Simulation summary

| Compound | System | Theory | Remark | Result |
|---|---|---|---|---|
| bare β-Si3N4(0001) | surface N atom (bonded to 2 Si, and to C and Mo of the adsorbate; 0.3 Å below the adsorbate-free surface's top heavy atom) beside reacted Mo(CO)6 (split into C5MoO5 (on N and Si) and CO (on N and Si)), coverage 0.67 per nm² | PBEsol ΔSCF on r2SCAN+rVV10 geometries | its lab check passed, but had no case like this; the surface is metastable, as it has a lower form; other products may be lower | core-level N 1s binding energy (from the vacuum level of the adsorbate-free surface, calibrated to one measured line) 404.29 eV; core-level N 1s binding-energy shift (relative to the substrate's own line) 1.47 eV |
| fluorinated monoclinic HfO₂(1̄11) surface (18.3 F/nm²) | N atom (bonded to N and C, and to Hf of the surface) of intact adsorbed benzotriazole, at a coverage of 0.76/nm² | PBEsol ΔSCF on r2SCAN+rVV10 geometries | its lab check passed, but had no case like this; the surface is metastable, as it has a lower form; a bond of the surface opens | core-level N 1s binding energy (from the vacuum level of the adsorbate-free surface, calibrated to one measured line) 407.18 eV |
| bare w-ZnO(101̄0) | N atom (in C6H18N3Sn; bonded to 2 C and Sn, and to Zn of the surface; one of 2 alike) of the adsorbed product of the step Sn(NMe2)4 → Sn(NMe2)3* + NMe2*, at a coverage of 0.75/nm² | PBEsol ΔSCF on r2SCAN+rVV10 geometries | its lab check passed, but had no case like this; the product may have lower forms | core-level N 1s binding energy (from the vacuum level of the adsorbate-free surface, calibrated to one measured line) 404.13 eV |
| F/a-SiO₂ at 4.1 F atoms nm⁻² | N atom (bonded to 2 C and Hf; N-C 1.44 to 1.46 Å, N-Hf 2.03 Å) of intact adsorbed HfCp(NMe2)3, at a coverage of 0.69/nm² | r2SCAN ΔSCF on r2SCAN+rVV10 geometries | its lab check passed, but had no case like this; one small patch, and a learned potential made the glass; the surface is metastable, as it has a lower form | core-level N 1s binding energy (from the vacuum level of the adsorbate-free surface, calibrated to one measured line) 403.57 eV |
| clean anatase TiO₂(101) | N atom (bonded to N, and to Ti of the surface) of intact adsorbed N2O, at a coverage of 0.86/nm² | HSE06 ΔSCF on r2SCAN+rVV10 geometries | less sure, as electrons probably drifted into a level that the hole pulls down | core-level N 1s binding energy (from the vacuum level of the adsorbate-free surface, calibrated to one measured line) 407.73 eV |
| clean AlN(101̄0) surface | N atom (in H3N2; bonded to H and N, and to Al of the surface) of the adsorbed product of the step N2H4 → NHNH2* + H* (N2H4 dissociates at a bond to H), at a coverage of 1.08/nm² | r2SCAN ΔSCF on r2SCAN+rVV10 geometries | its lab check passed, but had no case like this; the product may have lower forms | core-level N 1s binding energy (from the vacuum level of the adsorbate-free surface, calibrated to one measured line) 403.57 eV; core-level N 1s binding-energy shift (relative to the substrate's own line) 2.46 eV; initial-state part of the N 1s shift (relative to the substrate's own line) 1.27 eV; final-state (screening) part of the N 1s shift (relative to the substrate's own line) 1.19 eV |
| clean GaN(101̄0) surface | N atom (bonded to N, and to N of the surface) of intact adsorbed N2O, at a coverage of 1.01/nm² | HSE06 ΔSCF on r2SCAN+rVV10 geometries | its lab check passed, but had no case like this | core-level N 1s binding energy (from the vacuum level of the adsorbate-free surface, calibrated to one measured line) 404.81 eV; core-level N 1s binding-energy shift (relative to the substrate's own line) 3.02 eV |
| hydroxylated (1̄11) surface of monoclinic ZrO₂ with 4.5 bridging OH groups per nm² | N atom (bonded to 2 H and N; donating an H bond to O) of intact adsorbed N2H4, at a coverage of 0.75/nm² | PBEsol ΔSCF on r2SCAN+rVV10 geometries | its lab check passed, but had no case like this | core-level N 1s binding energy (from the vacuum level of the adsorbate-free surface, calibrated to one measured line) 404.92 eV |